[vdW-DF-cx] Mn3FeAl4 (#123): density of states within about 0.4 eV of the Fermi level = 0.886 states/eV per atom, spin polarisation near the Fermi level = -43.86 %, largest spin moment on one atom = 1.986 μB
[PBEsol] Ti2IrPtCu2Al2 (#115): density of states within about 0.4 eV of the Fermi level = 0.534 states/eV per atom
[WC] Mn2MoWPt2Ni2 (#69) (remark: doubtful): density of states within about 0.4 eV of the Fermi level = 0.852 states/eV per atom, spin polarisation near the Fermi level = -14.28 %, largest spin moment on one atom = 1.770 μB
[PBEsol] Ca2MgAl3 (#166), In_Al, site fraction 1/24: density of states within about 0.4 eV of the Fermi level = 0.559 states/eV per atom
[TASK] CaMg6Zn6 (#191), neutral Ca_Zn, 39 atoms/cell: density of states within about 0.4 eV of the Fermi level = 0.291 states/eV per atom
[r2SCAN] Ca2Ir2O7 (#141), N_O (next to 2 Ir), site fraction 1/28: density of states within about 0.4 eV of the Fermi level = 0.597 states/eV per atom
[r2SCAN] PtAuAgZn (#99), Mn_Pt, site fraction 1/8: density of states within about 0.4 eV of the Fermi level = 0.285 states/eV per atom, spin polarisation near the Fermi level = -5.77 %, net spin moment of the cell = 4.366 μB, largest spin moment on one atom = 4.248 μB
[HSE06] ZrSnTe4 (#74), neutral V_Sn, 24 atoms/cell: density of states within about 0.4 eV of the Fermi level = 0.507 states/eV per atom
[OFR2] Ag3Al (#123), neutral V_Ag (site 3 of 4), 32 atoms/cell: density of states within about 0.4 eV of the Fermi level = 0.284 states/eV per atom
[r²SCAN+SOC] Mg4PtCu (I422): density of states within about 0.4 eV of the Fermi level = 0.378 states/eV per atom
[LAK] MgTi4SnC2 (P-6m2), Pb substituting for Sn, 1 in 4: density of states within about 0.4 eV of the Fermi level = 0.487 states/eV per atom
[r2SCAN] Ca2Pt3PdGe4 (#115): density of states within about 0.4 eV of the Fermi level = 0.422 states/eV per atom
[HSE06] Ti2NbSi2 (#127), neutral V_Nb, 30 atoms/cell: density of states within about 0.4 eV of the Fermi level = 0.441 states/eV per atom
[BEEF-vdW] ordered Pt2Ge0.2Si0.8 (#12), Cu_Pt (next to 1 Ge, 6 Pt and 3 Si), with 5% copper: density of states within about 0.4 eV of the Fermi level = 0.285 states/eV per atom
[vdW-DF3-opt2] AlB2-type HfB2 (#191): density of states within about 0.4 eV of the Fermi level = 0.095 states/eV per atom
[PBEsol] ScCr2Pd9 (#123), neutral V_Pd (site 3 of 4), 48 atoms/cell (remark: not the ground state): density of states within about 0.4 eV of the Fermi level = 1.031 states/eV per atom, spin polarisation near the Fermi level = 43.24 %, largest spin moment on one atom = 2.889 μB